{"formula": "ordered Ga₀.₅Al₀.₅Sb", "sg": "P4̄m2", "case": "vanadium substituting for Ga, an ordered alloy", "xc": "DD-RSH-CAM", "remark": "this method missed its lab check on levels", "zero-phonon line for electron capture in charge state 0 [eV]": 0.66, "Franck–Condon relaxation energy on electron trapping by the 0 charge state [eV]": 0.17, "mean energy of the phonons coupled to electron capture by a center of charge 0 [meV]": 20, "lower bound to the Huang-Rhys S factor for electron capture at a centre in charge state 0": 8.4, "classical NMP barrier (e⁻ capture, initial charge state 0) [eV]": 0.36, "PL peak position for radiative electron capture by the 0 charge state [eV]": 0.49}
{"formula": "gas-phase protolysis Ni(CH2CHCH2)Cp + CH3C(O)OH → Ni(CH3C(O)O)Cp + CH3CHCH2", "xc": "r2SCAN-D4//ωB97X-D3(BJ)", "remark": "the same calculation in ωB97M-V missed its lab check on activation energies; spin-contaminated; part of the path wasn't followed, so the barrier may be higher", "enthalpic barrier at 298 K from infinitely separated reactants along the singlet reaction path [kJ/mol]": 70.1}
{"formula": "α-cristobalite SiO₂(101) with 4.9 single Si-OH groups per nm²", "case": "reaction O-Cu(acac)* + H2 → O-CuH* + Hacac (co-reactant's ligand exchange; following O-H* + Cu(acac)2 → O-Cu(acac)* + Hacac; the grafted Cu is bonded to one O of the surface), 1.63 nm² cell", "xc": "r2SCAN+rVV10", "remark": "this method missed its lab check on barriers", "surface reaction barrier from the adsorbed reactant, E_act [eV]": 1.16, "transition-state energy relative to the separated reactants [eV]": 1.07, "reverse barrier height with respect to the products in their adsorbed state [eV]": 0.57, "overall reaction barrier, maximum energy rise from any state to a subsequent state, including product desorption [eV]": 1.67}
{"formula": "lone Ni adatom at a square-microfaceted A step on Pd(111)", "xc": "DFT-PBEsol", "remark": "the same calculation in r2SCAN+rVV10 missed its lab check on barriers", "upper-terrace diffusion barrier (hopping) [eV]": 0.140, "hopping activation energy along the base of the step [eV]": 0.609, "Ea for step descent by hopping (initial state at the upper step edge) [eV]": 0.675, "additional step-edge barrier for hopping down, taken as descent saddle energy minus terrace saddle energy [eV]": 0.548, "step-edge exchange barrier for downward transport, referenced to the adatom at the upper edge [eV]": 0.318, "Ehrlich–Schwöbel barrier via atomic exchange (saddle-point energy at the step minus that on the terrace) [eV]": 0.191}
{"formula": "clean (100) surface of TiN", "case": "surface Ti atom (bonded to 5 N and H; 0.1 Å below the adsorbate-free surface's top heavy atom) beside the adsorbed product of the step Si2H6 → SiH3* + SiH3*, coverage 0.86 per nm²", "xc": "r2SCAN ΔSCF on r2SCAN+rVV10 geometries", "remark": "its lab check passed, but had no case like this; the product may have lower forms", "Ti 2p3/2 relative binding energy (substrate line set to zero) [eV]": -0.04, "Ti 2p3/2 XPS shift due to initial-state effects, measured from the substrate's own peak [eV]": 0.01, "final-state relaxation term in BE(Ti 2p3/2) − BE(substrate Ti 2p3/2) [eV]": -0.05}
{"formula": "F-modified Si(100) (13.5 F nm⁻² added to the bare p(2×2) buckled-dimer reconstruction)", "case": "one impact of a neutral 15 eV Ar atom, incident along the normal, aimed at a point 0.1 Å from the highest atom, which is F, on a line that passes 0.10 Å from F 1.0 Å above the top and 1.01 Å from Si 0.2 Å below the top, slab at 0 K, at the moment of the greatest force on the projectile", "xc": "r2SCAN+rVV10 on r2SCAN geometries", "remark": "not checked against measurements; one trajectory, not a mean", "potential energy relative to the slab at rest and the projectile at infinity [eV]": 5.80}
{"formula": "Cu", "sg": "Fm3̄m", "case": "free-standing (110) slab, 1.14 nm thick,, 9 atomic layers, with 5.5 Cl atoms/nm² adsorbed in an ordered layer on the top face, 300 K, current along [1-10]", "xc": "DFT-r2SCAN", "remark": "not checked against measurements", "ballistic conductance per unit width for a Fermi level shift of -0.2 eV [G₀/nm]": 11.3, "ballistic conductance per unit width for a Fermi level shift of -0.1 eV [G₀/nm]": 12.7, "ballistic conductance per unit width for a Fermi level shift of +0.1 eV [G₀/nm]": 12.4, "ballistic conductance per unit width for a Fermi level shift of +0.2 eV [G₀/nm]": 11.3}
{"formula": "amorphous In-Zn oxide (In:Zn = 1:3)", "case": "O atom (bonded to 1 In and 3 Zn; 3.44 Å from the defect) at an O vacancy (charge 0; the missing O was bonded to 2 In and 1 Zn; nearest metals In at 2.0 Å, In at 2.1 Å, Zn at 2.6 Å, Zn at 2.8 Å and Zn at 3.4 Å)", "xc": "HSE06 on r2SCAN geometries", "remark": "such values missed their lab check; a learned potential made the glass; it may ionize in a larger cell", "NQCC C_Q for ¹⁷O [MHz]": 2.43}
{"formula": "β-Ga2O3", "sg": "C2/m", "case": "Li on Ga's site next to Zr on Ga's site, charge +1, spin 1, on the Ga site with 4 O at a mean 1.84 Å and the Ga site with 6 O at a mean 2.00 Å, about C1 symmetry, nucleus: Zr with 6 O at 2.03 to 2.17 Å, part of the defect, 4.85 Å from the atom with the most spin", "xc": "DD-PBE0 on HSE06 geometries", "remark": "the isotropic part is numerically unsure by about 3 MHz; the isotropic part lacks core polarization", "⁹¹Zr Fermi contact term A_iso [MHz]": -0.04}
{"formula": "m-HfO₂", "case": "Mg_Hf–Cuᵢ pair, charge +2, spin 1/2, about C1 symmetry, nucleus: Cu with 4 O at 1.81 to 1.84 Å, 1 Mg at 2.49 Å and 1 Hf at 2.65 Å, part of the defect, 3.57 Å from the atom with the most spin", "xc": "PBEsol on HSE06 geometries", "remark": "not checked against measurements", "⁶³Cu NQCC (eQV_zz/h) [MHz]": 54.8}
{"formula": "amorphous SiCN:H dielectric whose H atomic fraction is 21% (represented by Si₄₆N₃₂C₂₆H₂₈)", "case": "reaction Si-H + HCl → Si-Cl + H2 of one molecule with one Si-H bond, at one 1.49 Å bond picked as typical, with the attacked Si bonded to 1 H, 1 N and 2 C, and the leaving H to 1 Si", "xc": "transition-state theory on r2SCAN+rVV10", "remark": "not checked against measurements; the glass is a bond-switching model; other bonds change too; this glass's gap and easiest reactions may be those of defects; may be several orders of magnitude too high; no tunnelling or back reaction", "log10(k/s⁻¹) at 25 °C, with the molecule already next to the bond": 4.0, "base-10 logarithm of the per-bond reaction rate in s⁻¹ under equilibrium with the gas phase (p = 1 bar, T = 25 °C)": -16.7}
{"formula": "one Y interstitial in FSG (SiOF) with 7% F", "case": "charge +3, Fermi level at mid-gap, mean over cells' lowest sites", "xc": "DFT-r2SCAN", "remark": "not checked against measurements; the glass is a bond-switching model", "solution energy with bulk yttrium as the reference state [eV]": 0.96, "solution energy relative to a free Y atom [eV]": -3.15}
{"formula": "Al1 Ni3", "sg": "Pm3̄m", "case": "L12 structure, in tension along [110], other stresses relaxed", "xc": "DFT-PBEsol", "remark": "this method missed its lab check", "tensile σ_ideal (first true-stress peak) [GPa]": 9.82, "σ_ideal/E": 0.038}
{"formula": "a-InGaO (In:Ga = 1:5)", "case": "Ga atom (bonded to 5 O at 1.88 to 2.04 Å), defect-free, quenched sample 3", "xc": "DFT-r2SCAN", "remark": "such values missed their lab check; a learned potential made the glass", "⁷¹Ga quadrupolar coupling constant C_Q [MHz]": 16.4, "asymmetry ηQ of the quadrupole coupling tensor": 0.76}
{"formula": "F on O's site in amorphous InGaZnO4 of low density (4.75 g/cm³)", "case": "at an O site originally bonded to Ga at 1.88 Å, In at 2.10 Å, In at 2.22 Å, Zn at 2.47 Å, Fermi level at the conduction band minimum, against ½F2 and ½O2", "xc": "HISS", "remark": "a learned potential made the glass; not checked against measurements; one site in one model; may include the glass's own relaxation; includes a lasting rearrangement of the glass", "defect formation energy, q = -1 [eV]": -0.81}
{"formula": "InGaZnO₄ (space group R3m) with 4% Si substitution on the Ga sublattice (4.9×10²⁰ cm⁻³)", "case": "crystal with Ga and Zn in separate layers, periodic array of neutral dopants, at the undoped r2SCAN lattice, no spin-orbit coupling", "xc": "DFT-r2SCAN", "remark": "the same calculation in HSE06 missed its lab check", "calculated Δ(EC − EV) on doping for the host-like band edges [eV]": -0.009}